HSE06 hybrid DFT predicts that a two-dimensional structure of ordered InTe₀.₅Se₀.₅ (space group P6₃mc) (1 layer) (remark: doubtful) has an EA of 3.9 eV.

DFT (PBE) predicts that the (010) surface of AlGa3N4 (space group Cm) (7.9 Å film) has an EA of 3.8 eV.

HSE06@PBE gives ordered CdSe₀.₅Te₀.₅ (space group P3m1) a computed lowest direct band-gap energy E_dir of 0.936 eV.

HSE06@PBE predicts that ordered AlP₀.₅As₀.₅ (11-20) (space group R3m) (3.9 Å film) has an EA of 3.4 eV.

WC gives C1 In1 (0001) (space group P6₃/mmc) (7.5 Å film) a surface energy γ of 0.6 J/m².

optB88-vdW gives silicon substituting for antimony (site 1 of 2) in Al4 As3 Ga1 Sb2 (space group Cm) (1 in 6) (remark: doubtful) a total spin moment ms of the cell of 0.040 μ_B and a largest on-site spin moment of 0.008 μ_B.

DFT (PBEsol) predicts that a neutral O vacancy (next to 1 Cu) in Cu2InAlO4 (space group R-3m) (32-atom cell) has a maximum atomic displacement in the host lattice of 0.236 angstrom.

DFT (PBEsol) gives Cr1 Mo1 N6 Ti4 (space group C2/m) an average nearest-neighbor distance around Cr (CN = 6) of 2.065 angstrom and an average nearest-neighbor distance around Mo (CN = 6) of 2.152 angstrom.

MACE-MPA-0 (machine-learned potential) predicts that Cd1 Mg1 O5 Zn3 (space group Cm) has a Voigt–Reuss–Hill shear modulus of 36.01 GPa, a Hill-averaged Young's modulus of 97.62 GPa, an ω_max(Γ) of the simulation cell of 535.2 cm⁻¹ and a ΔE_mix vs. Imm2 Mg₂Zn₃O₅ and Imm2 Cd₂Zn₃O₅ of -0.467 meV per atom.

DFT (PBE) predicts that As2 Bi1 Hf3 Ru3 (space group P3) has an E_form of -0.5 eV per atom.

AM05 predicts that Pb1 Tl1 (11-20) (space group R-3m) (10.3 Å film) has a work function of 3.5 eV.

LAK gives Al2 As2 Ga1 P1 (010) (space group Imm2) (18.0 Å film) a computed lowest direct band-gap energy E_dir of 2.181 eV.

DFT (PBEsol) gives Ga1 In5 N6 (10-10) (space group P31m) (10.4 Å film) a computed bandgap energy of 0.4 eV.

PET-OMat-S (machine-learned potential) predicts that Ge1 Ni1 Si1 (110) (space group F-43m) (3.9 Å film) has a surface energy γ of 1.0 J/m².

DFT (PBE) predicts that Ni2 Si2 Y1 (100) (space group I4/mmm) (4.0 Å film) has a work function of 4.3 eV.

PET-OMat-S (machine-learned potential) predicts that a neutral hydrogen interstitial in O2 Si1 (space group P1) (24-atom cell, Si-rich) has a defect formation enthalpy ΔHf of 2.3 eV.

DFT (PBE) predicts that GaAl2InO6 (space group Cm) has a ΔE_mix vs. Cm GaAl₃O₆ and Cm GaIn₃O₆ of 75.16 meV per atom.

DFT (PBEsol) predicts that neutral antimony on the scandium site in La1 Sb1 Sc1 (space group I4/mmm) (30-atom cell) has an electronic density of states near the Fermi level (within about 0.4 eV) of 1.174 states/eV per atom.

RPBE gives sulfur substituting for chlorine in Br1 Cl1 H2 Sr2 (space group P4mm) (1 in 4) (remark: doubtful: it includes the strain energy of another functional's geometry) a ΔE_sub of 2.7 eV.

DFT (PBEsol) gives a neutral Mg vacancy in Cs2Mg2Br3I3 (space group P-6m2) (30-atom cell, from the pure elements) a defect formation enthalpy ΔHf of 5.0 eV.

DFT (PBEsol) gives NbMo2 (space group P-3m1) an a-axis length of 3.036 angstrom and a cell length c of 6.171 angstrom.

PET-OMat-S+D3(BJ) (machine-learned potential) predicts that a neutral lithium interstitial in ordered Sn₀.₁₂₅Si₀.₈₇₅C (space group Pm) (32-atom cell, from the pure elements) has a defect formation enthalpy ΔHf of 0.9 eV.

DFT (PBE) predicts that Al1 Ga1 In1 N5 Sc2 (space group Cm) has a volume of 11 Å³/atom.

DFT (PBE) predicts that Ag1 Au1 (10-10) (space group R-3m) (5.1 Å film) has an electronic density of states near the Fermi level (within about 0.2 eV) of 0.320 states/eV per atom.